DFT results

Formula & Symmetry & System & Functional & Remark & Result \\
\hline
CsO4Br(001) slab & I41/amd & 18.5 Å thick & BLYP & doubtful: it includes the strain energy of another functional's geometry & surface energy σ 0.03 J/m^2 \\
MnTe2 & Pa-3 & - & BLYP & - & magnetic moment per atom 0.36 μ_B/atom \\
Al8Cu2Ni2PtCo3 & I4mm & - & r2SCAN & - & formation energy per atom -0.60 eV per atom \\
NiY2Ge3 & P6/mmm & neutral Ge on the Ni site, relative to the pure elements, supercell of 24 atoms & PBEsol & doubtful & formation energy E_f 1.76 eV \\
WNb6CN6 & P3m1 & Ta-for-Nb substitution (site 2 of 6), 16.7% Ta-doped & LDA & - & DOS within ~0.4 eV of E_F 0.161 states/eV per atom \\
ordered Hf0.5Zr0.5N & P-6m2 & - & PET-MAD-S 1.6 (machine-learned potential) & - & K_0 224 GPa \\
MgO2 & Pa-3 & Ti substituting for Mg, 1 in 16 & PBEsol+DMFT & - & largest screened d-shell local moment in the paramagnetic phase 1.832 Bohr magnetons; largest unscreened (instantaneous) d-shell local moment 2.004 Bohr magnetons \\
Al8Ir4CuFe & Pmmm & - & PET-OMat-S (machine-learned potential) & - & formation energy per atom -0.63 eV per atom \\
In5Ti2 & P4/mbm & Ta-for-Ti substitution, 1 out of 8 & r2SCAN & - & a-axis length 10.03 Å; unit-cell parameter c 2.987 Å; mean distance between the dopant and its 12 nearest neighbours 3.015 Å; volume change per atom -0.080 % \\
La2Zn3AlGe4 & P-4m2 & - & HSE06 & - & formation energy per atom -0.46 eV per atom \\
AlTiLaGe2(100) slab & I-4m2 & 4.1 Å thick & LDA & - & ionisation energy 4.62 eV \\
AlW5Ta6(001) slab & Immm & 6.8 Å thick & r²SCAN+rVV10 & - & work function 5.10 eV \\